Calculated properties

With hybrid DFT (HSE06), we obtain for substitutional Mn on the Ga site next to a Ga-site vacancy in wurtzite gallium mononitride (net magnetization 5 μB (q = 0), 4 μB (q = -1)) (remark: the spin is unsure; such energies were too low in their lab check) a vertical optical emission energy, conduction band to defect, charge 0 before capture of 1.22 eV, an E$_{abs}$ for electron photoemission to the conduction band from q = -1 (vertical) of 2.29 eV, a vertical emission energy for radiative capture of a hole by the defect in charge state -1 of 0.92 eV and a vertical absorption energy for exciting a valence band electron to the defect at charge 0 of 1.99 eV.
Calculations on Zn at an interstitial site in elemental silicon-I (net magnetization 0 μB (q = +2), 1 μB (q = +1)) with DFT (r2SCAN) (remark: such energies were too low in their lab check) yield a vertical optical emission energy, conduction band to defect, charge +2 before capture of 0.75 eV and an E$_{abs}$ for electron photoemission to the conduction band from q = +1 (vertical) of 0.77 eV.
With hybrid DFT (HSE06), we obtain for an In-site vacancy in bixbyite diindium trioxide (Ia-3, No. 206) (on In bonded to 6 O at 2.19 Å on average, magnetization 1 μB per cell at charge 0 and 0 μB per cell at charge -1) (remark: one charge is never the lowest (negative U); a lower electronic state was found; the host also self-traps holes; such energies were too low in their lab check) a vertical emission energy for radiative capture of a hole by the defect in charge state -1 of 0.73 eV.
With hybrid DFT (HSE06), we obtain for substitutional C on the O site in monoclinic gallium sesquioxide (on O bonded to 3 Ga at 1.87 Å on average, magnetization 1 μB per cell at charge +1 and 0 μB per cell at charge 0) (remark: one charge is never the lowest (negative U); the host also self-traps holes; such energies were too low in their lab check) a vertical emission energy for radiative capture of a hole by the defect in charge state 0 of 0.66 eV and a vertical absorption energy for exciting a valence band electron to the defect at charge +1 of 3.39 eV.
With hybrid DFT (HSE06), we obtain for Rh on Zr's site in monoclinic ZrO2 (P21/c) (net spin 1 μB at charge 0 and 0 μB at charge -1) (remark: the host also self-traps holes; such energies were too low in their lab check) a vertical emission energy for radiative capture of a hole by the defect in charge state -1 of 1.02 eV and a vertical absorption energy for exciting a valence band electron to the defect at charge 0 of 2.66 eV.
Calculations on substitutional Au on the In site in zinc-blende indium monophosphide (F-43m, No. 216) (net magnetization 1 μB (q = -1), 0 μB (q = -2)) with hybrid DFT (HSE06) (remark: such energies were too low in their lab check) yield a vertical optical emission energy, conduction band to defect, charge -1 before capture of 0.37 eV, an E$_{abs}$ for electron photoemission to the conduction band from q = -2 (vertical) of 0.65 eV, a vertical emission energy for radiative capture of a hole by the defect in charge state -2 of 0.70 eV and a vertical absorption energy for exciting a valence band electron to the defect at charge -1 of 0.98 eV.
Calculations on a C-site vacancy next to a C-site vacancy in 4H-carborundum (both on k sites of C, spin moment 1 μB in charge state +1 and 0 μB in charge state 0) with DFT (r2SCAN) (remark: such energies were too low in their lab check) yield a vertical optical emission energy, conduction band to defect, charge +1 before capture of 0.82 eV, an E$_{abs}$ for electron photoemission to the conduction band from q = 0 (vertical) of 1.75 eV, a vertical emission energy for radiative capture of a hole by the defect in charge state 0 of 0.86 eV and a vertical absorption energy for exciting a valence band electron to the defect at charge +1 of 1.79 eV.
Calculations on substitutional Ir on the Hf site in monoclinic hafnium(IV) oxide (P2$_{1}$/c, No. 14) (net magnetization 1 μB (q = 0), 0 μB (q = -1)) with DFT (r2SCAN) (remark: such energies were too low in their lab check) yield a vertical optical emission energy, conduction band to defect, charge 0 before capture of 1.74 eV and an E$_{abs}$ for electron photoemission to the conduction band from q = -1 (vertical) of 3.37 eV.
Calculations on a Zr-site vacancy in ordered Hf$_{0.5}$Zr$_{0.5}$O$_{2}$ (Pc, No. 7) (net magnetization 1 μB (q = -1), 0 μB (q = -2)) with DD-r2SCAN (remark: such values missed their lab check) yield a vertical optical emission energy, conduction band to defect, charge -1 before capture of 2.50 eV and an E$_{abs}$ for electron photoemission to the conduction band from q = -2 (vertical) of 5.67 eV.
Calculations on substitutional Ag on the Si site in β-trisilicon tetranitride (net magnetization 1 μB (q = -2), 0 μB (q = -3)) with hybrid DFT (HSE06) (remark: such energies were too low in their lab check) yield a vertical optical emission energy, conduction band to defect, charge -2 before capture of 1.92 eV, an E$_{abs}$ for electron photoemission to the conduction band from q = -3 (vertical) of 3.24 eV, a vertical emission energy for radiative capture of a hole by the defect in charge state -3 of 2.53 eV and a vertical absorption energy for exciting a valence band electron to the defect at charge -2 of 3.85 eV.
Calculations on Si on N's site in wurtzite AlN (P63mc) (net spin 2 μB at charge +3 and 3 μB at charge +2) with DFT (r2SCAN) (remark: one charge is never the lowest (negative U); the spin is unsure; a lower electronic state was found; such energies were too low in their lab check) yield a vertical optical emission energy, conduction band to defect, charge +3 before capture of 1.87 eV and a vertical absorption energy for exciting a valence band electron to the defect at charge +3 of 3.04 eV.
With HISS, we obtain for substitutional Bi next to the vacancy in diamond-cubic germanium (net magnetization 2 μB (q = -1), 1 μB (q = -2)) (remark: the spin is unsure; such values missed their lab check) a vertical optical emission energy, conduction band to defect, charge -1 before capture of 0.35 eV, an E$_{abs}$ for electron photoemission to the conduction band from q = -2 (vertical) of 0.57 eV, a vertical emission energy for radiative capture of a hole by the defect in charge state -2 of 0.49 eV and a vertical absorption energy for exciting a valence band electron to the defect at charge -1 of 0.71 eV.
With hybrid DFT (HSE06), we obtain for substitutional Se on the O site in indium gallium zinc oxide (P2/m, No. 10) (cation-ordered structure, O site coordinated by 1 Ga + 3 In, average distance 2.15 Å, total magnetic moment 1 μB for q = +3 and 0 μB for q = +2, metastable configuration for q = +2) (remark: it has rearranged away from the named sites; one charge is never the lowest (negative U); an unsure charge correction; such energies were too low in their lab check) a vertical optical emission energy, conduction band to defect, charge +3 before capture of 0.67 eV and a vertical absorption energy for exciting a valence band electron to the defect at charge +3 of 2.35 eV.
With DFT (r2SCAN), we obtain for substitutional Zn on the La site in A-type lanthanum sesquioxide (net magnetization 0 μB (q = -1), 1 μB (q = -2)) (remark: one charge is never the lowest (negative U); the host also self-traps holes; such energies were too low in their lab check) a vertical emission energy for radiative capture of a hole by the defect in charge state -2 of 2.67 eV.
With DFT (r2SCAN), we obtain for Ir at an interstitial site in corundum (aluminum(III) oxide) (net magnetization 1 μB (q = +2), 0 μB (q = +1)) (remark: such energies were too low in their lab check) a vertical optical emission energy, conduction band to defect, charge +2 before capture of 1.47 eV, an E$_{abs}$ for electron photoemission to the conduction band from q = +1 (vertical) of 5.26 eV, a vertical emission energy for radiative capture of a hole by the defect in charge state +1 of 1.89 eV and a vertical absorption energy for exciting a valence band electron to the defect at charge +2 of 5.68 eV.
With HISS, we obtain for substitutional Ge next to the vacancy in carbon (Fd-3m, No. 227) (net magnetization 1 μB (q = -1), 0 μB (q = -2)) (remark: such values missed their lab check) a vertical optical emission energy, conduction band to defect, charge -1 before capture of 2.94 eV, an E$_{abs}$ for electron photoemission to the conduction band from q = -2 (vertical) of 3.09 eV, a vertical emission energy for radiative capture of a hole by the defect in charge state -2 of 2.93 eV and a vertical absorption energy for exciting a valence band electron to the defect at charge -1 of 3.08 eV.